Simulation summary

With LAK on r2SCAN geometries, we obtain for a Ga atom (bonded to 4 O; 2.80 Å from the defect) at interstitial H (charge +1; as a hydroxyl; nearest metals Ga at 2.4 Å, In at 2.6 Å, Ga at 2.8 Å, Ga at 2.9 Å and Zn at 3.0 Å) in amorphous InGaZnO<sub>4</sub> (a-InGaZnO<sub>4</sub>) (remark: such values missed their lab check; a learned potential made the glass; includes a lasting rearrangement of the glass) a NQCC C_Q for Ga-71 of 22.2 MHz.